First-principles data

formula  system  method  remark  0 K thermochemical threshold energy [eV]
gas-phase dissociative electron attachment e⁻ + MoCl4(NCMe)2 → MoCl3(NCMe)2⁻ (as loosely held pieces) + Cl  NCMe: acetonitrile  ωB97M-V//ωB97X-D3(BJ)  not checked against measurements  0.99
reaction VO(OH)3(g) + e⁻ → VO(OH)2⁻(g) + OH(g)  -  PBE0-D3(BJ)//ωB97X-D3(BJ)  not checked against measurements  2.63
gas-phase dissociative electron attachment e⁻ + GaMe2(SiCl3) → GaMe(SiCl3)⁻ + CH3  -  r2SCAN-D4//ωB97X-D3(BJ)  not checked against measurements  0.74
gas-phase dissociative ionization e⁻ + GeCl2(NEt2) → GeCl2⁺ + NEt2 + 2 e⁻  -  PBE0-D3(BJ)//ωB97X-D3(BJ)  not checked against measurements  11.25
the gas-phase dissociative electron attachment e⁻ + PH2(NCO) → PH2⁻ + NCO  -  ωB97M-V//ωB97X-D3(BJ)  not checked against measurements  2.37
dissociative electron capture by gaseous SiHCl2Br to give SiHCl2 + Br⁻  -  ωB97M-V//ωB97X-D3(BJ)  not checked against measurements  0.73
Br⁻ formation from gaseous ZrOBr by electron-induced ion-pair dissociation, leaving ZrO⁺  -  r2SCAN-D4//ωB97X-D3(BJ)  not checked against measurements  7.78
gas-phase dissociative electron attachment e⁻ + ZnCl(OiPr) → ZnCl⁻ + OiPr  -  B2GP-PLYP-D3(BJ)//ωB97X-D3(BJ)  not checked against measurements  1.55